First-principles data

- V-Rh-Ga compound VRh3Ga2 (space group P4/mmm), (110) facet, d_slab = 6.0 Å: r2SCAN density of states within about 0.2 eV of the Fermi level 0.696 states/eV per atom
- Co-Ni-Al compound CoNi2Al4 (space group R-3m), (0001) facet, d_slab = 19.4 Å: SCAN+rVV10 density of states within about 0.2 eV of the Fermi level 0.184 states/eV per atom
- Mg-Sc-Ru compound Mg3Sc4Ru (space group P4/mmm), (110) facet, d_slab = 4.5 Å: PBEsol density of states within about 0.2 eV of the Fermi level 0.997 states/eV per atom
- Co-Pt compound Co2Pt (space group I41/amd), (001) facet, d_slab = 16.4 Å: N12 density of states within about 0.2 eV of the Fermi level 1.303 states/eV per atom, largest spin moment on one atom 1.821 μB
- Pd-Hg compound PdHg (space group P213), (001) facet, d_slab = 10.4 Å: v2-sregTM density of states within about 0.2 eV of the Fermi level 0.321 states/eV per atom
- Eu-Cu-Ga compound EuCuGa3 (space group I4mm), (100) facet, d_slab = 4.2 Å: HISS (remark: not the ground state; doubtful) density of states within about 0.2 eV of the Fermi level 0.513 states/eV per atom
- La-Ga-Al compound LaGa2Al4 (space group Cmmm), (100) facet, d_slab = 4.2 Å: HSE06 (remark: doubtful) density of states within about 0.2 eV of the Fermi level 0.314 states/eV per atom
- La-Ir-Pd-Al compound LaIr2PdAl4 (space group R-3m), (10-10) facet, d_slab = 4.9 Å: PBEsol (remark: doubtful) density of states within about 0.2 eV of the Fermi level 0.516 states/eV per atom
- FePt2 (space group I4/mmm): r2SCAN density of states within about 0.2 eV of the Fermi level 0.595 states/eV per atom, mean Fermi velocity 5.896 10⁵ m/s, spin polarisation near the Fermi level -44.92 %, largest spin moment on one atom 3.361 μB, orbital moment of the most magnetic element 0.043 μB
- Ti5CN4 (space group I4/mmm), (110) facet, d_slab = 6.3 Å: TM density of states within about 0.2 eV of the Fermi level 0.353 states/eV per atom
- Mg-Ga compound Mg2Ga (space group P63/mmc): v2-sregTM density of states within about 0.2 eV of the Fermi level 0.372 states/eV per atom
- Ta-Co-Ni compound TaCo2Ni (space group I-4m2), (100) facet, d_slab = 7.2 Å: vdW-DF-cx density of states within about 0.2 eV of the Fermi level 1.213 states/eV per atom, spin polarisation near the Fermi level -31.80 %, largest spin moment on one atom 1.412 μB
- Ta-Nb-Mo compound TaNb3Mo (space group P-1), (010) facet, d_slab = 10.3 Å: optPBE-vdW density of states within about 0.2 eV of the Fermi level 1.084 states/eV per atom
- TiIn2 (space group Cmmm), (100) surface, 8.5 Å film: r2SCAN+SOC density of states within about 0.2 eV of the Fermi level 0.770 states/eV per atom
- Ni8Sn2Sb (space group Immm), (001) surface, 10.9 Å film: PBEsol density of states within about 0.2 eV of the Fermi level 0.797 states/eV per atom
- Ti-Zn compound Ti8Zn (space group I4/mmm), (110) facet, d_slab = 12.2 Å: vdW-DF2 density of states within about 0.2 eV of the Fermi level 1.886 states/eV per atom
- Ti2CAs (space group R-3m), (11-20) facet, d_slab = 7.9 Å: HSE06 density of states within about 0.2 eV of the Fermi level 0.269 states/eV per atom
- Sr3Ca4Zn (space group P4/mmm), (110) surface, 13.7 Å film: r2SCAN density of states within about 0.2 eV of the Fermi level 1.097 states/eV per atom
- Mg-Rh-Au compound Mg2RhAu (space group P4/mmm), (110) facet, d_slab = 11.4 Å: r2SCAN+D3(BJ)-ATM density of states within about 0.2 eV of the Fermi level 0.335 states/eV per atom
- Mo-Ag compound Mo5Ag (space group C2/m), (110) facet, d_slab = 7.7 Å: r2SCAN density of states within about 0.2 eV of the Fermi level 0.805 states/eV per atom
- Mg-La-Pt-Ag compound Mg4La2PtAg (space group Amm2), (110) facet, d_slab = 5.8 Å: r2SCAN density of states within about 0.2 eV of the Fermi level 0.764 states/eV per atom
- Cu2SiSe4 (space group I-42m), (101) facet, d_slab = 9.5 Å: vdW-DF3-opt1 density of states within about 0.2 eV of the Fermi level 0.746 states/eV per atom
- Au-Pd-Sn compound Au2Pd3Sn2 (space group C2/m), (100) facet, d_slab = 9.0 Å: SOGGA density of states within about 0.2 eV of the Fermi level 0.414 states/eV per atom
- Mg-La-Y compound Mg3La4Y (space group P4/mmm), (110) facet, d_slab = 8.2 Å: vdW-DF-cx density of states within about 0.2 eV of the Fermi level 1.320 states/eV per atom
- Sr-Ca-Ag compound Sr2CaAg6 (space group P6/mmm), (10-10) facet, d_slab = 7.1 Å: r2SCAN density of states within about 0.2 eV of the Fermi level 0.316 states/eV per atom
- Nb-Mo compound Nb2Mo (space group I4/mmm), (100) facet, d_slab = 8.0 Å: r2SCAN density of states within about 0.2 eV of the Fermi level 0.939 states/eV per atom
- Fe2Pd3Ni (space group C2/m), (100) surface, 7.9 Å film: BEEF-vdW density of states within about 0.2 eV of the Fermi level 0.801 states/eV per atom, spin polarisation near the Fermi level -64.25 %, largest spin moment on one atom 3.227 μB
- Mg3Au2Zn (space group P4/mmm), (110) surface, 11.7 Å film: HSE06 density of states within about 0.2 eV of the Fermi level 0.274 states/eV per atom
- MgRhSi2 (space group Cmcm), (010) surface, 8.9 Å film: r2SCAN+D3(BJ)-ATM density of states within about 0.2 eV of the Fermi level 0.312 states/eV per atom
- Y-Sc-Ir compound YScIr (space group Pnma), (001) facet, d_slab = 12.8 Å: MS-B86bl density of states within about 0.2 eV of the Fermi level 0.920 states/eV per atom
- Ga-Al-Bi compound GaAlBi2 (space group R3m): r2SCAN density of states within about 0.2 eV of the Fermi level 0.026 states/eV per atom
- Ti5TaN6 (space group C2/m), (010) surface, 9.0 Å film: HSE06 density of states within about 0.2 eV of the Fermi level 0.261 states/eV per atom